With N12, we obtain for a thin (100)-oriented layer of Y2RhSi2 (about 13 Å thick (on the ordered crystal's own axes), with Lu for the outermost Y) a density of states within about 0.2 eV of the Fermi level of 0.639 states/eV per atom.